DFT results

| Compound | Space group | Method | Result |
|---|---|---|---|
| Mn4Fe4Ni | I4/mmm | MEAM (force field) | lowest ω_opt(Γ) (< 0 if imaginary) 90.56 1/cm |
| Ti5Hf | Amm2 | PET-OMat-S (machine-learned potential) | lowest ω_opt(Γ) (< 0 if imaginary) 76.60 1/cm |
| rhombohedral Li4CaP2 | R-3m | PET-MAD-S 1.6 (machine-learned potential) | lowest ω_opt(Γ) (< 0 if imaginary) 145.6 1/cm |
| monoclinic lithium triniobate | P21/c | GGA-PBEsol | lowest ω_opt(Γ) (< 0 if imaginary) 58.44 1/cm; mean clamped-ion dielectric constant 5.683; long-wavelength refractive index n_∞ averaged over polarisation directions 2.384 |
| rhombohedral Nb5C4N | R-3m | MACE-MPA-0 (machine-learned potential) | lowest ω_opt(Γ) (< 0 if imaginary) 63.82 1/cm |
| tetragonal K2GeBr6 | I4/m | GGA-PBEsol | lowest ω_opt(Γ) (< 0 if imaginary) 26.93 1/cm |
| monoclinic GaScY6N8 | P2/m | PET-OMAD-S (machine-learned potential) | lowest ω_opt(Γ) (< 0 if imaginary) -61.37 1/cm |
| cubic Zn4NbTi | F-43m | GGA-PBEsol | lowest ω_opt(Γ) (< 0 if imaginary) 91.57 1/cm |